Simulation summary

According to transition-state theory on RPBE with PBEsol's prefactor, Nb adatom at a close-packed V(110) step (remark: the same calculation in r2SCAN+rVV10 missed its lab check on barriers; only a scale, as the barrier is under 3 kT) has a rate per path of hopping on the terrace (400 °C) of 1.6e+11 s⁻¹.